First-principles data

Crystal  System  Method  Remark  Binding energy (positive if bound) relative to 2 separate atoms of interstitial F 8.4 Å into the GaAs (Fermi level at the VBM of GaAs) [eV]  Binding energy (positive if bound) relative to 2 separate atoms of interstitial F 8.4 Å into the GaAs (Fermi level at mid-gap of GaAs) [eV]
As vacancy complexed with 2 F near the Al2O3/Ga-terminated GaAs(001) heterointerface  1.7 Å into GaAs from interface 1 (cation-terminated top (001) face of GaAs, in contact with Al2O3)  r2SCAN  one site in one model; the defect moves or rebonds away from this site; includes a wider rearrangement of the stack; a lower state of another sort isn't counted; not checked against measurements  4.71  3.86